Formula, Space group, Case, measured, Functional, Remark, Surface energy per unit area [J/m²]
Mo1 N2 Ta1 (101̄0) surface, #164, thickness t = 5.0 Å, -, r2SCAN, doubtful: it includes the strain energy of another functional's geometry, 2.0
Ge2 N2 O1 (110) surface, #44, thickness t = 8.8 Å, -, PBE, -, 1.5
rhombohedral Bi, R-3m, "(11-20) surface, 6.9 Å film", Bi (phase not stated): mean surface energy = 0.5 J/m² (513 K), SevenNet-0 (machine-learned potential), -, 0.3
C1 Ge6 Si1 (112̄0) surface, #156, thickness t = 9.5 Å, -, PBEsol, -, 0.8
CuPt-ordered InAlP₂ (112̄0) surface, #160, thickness t = 8.1 Å, -, LAK, doubtful: it includes the strain energy of another functional's geometry, 0.8
N1 Ta1 (101̄0) surface, #189, thickness t = 6.0 Å, -, PBEsol, -, 3.7
marcasite-type CoTe₂ (010) surface, -, thickness t = 9.4 Å, -, PBE, -, 0.4
As5 Ga3 In2 (100) surface, #5, thickness t = 9.2 Å, -, PET-OMat-S (machine-learned potential), -, 0.7